Ru(0001), with a quarter layer of O in hcp hollows (2×2), N atom (bonded to 3 F, and to Ru of the surface) of intact adsorbed NF3, coverage 0.99 per nm²; PBEsol ΔSCF on r2SCAN+rVV10 geometries (remark: not checked against measurements; at best metastable, as a reacted form is lower); core-level N 1s binding-energy shift (relative to N bonded to 3 F in gaseous NF3, after adding the adsorbate-free surface's work function) -3.82 eV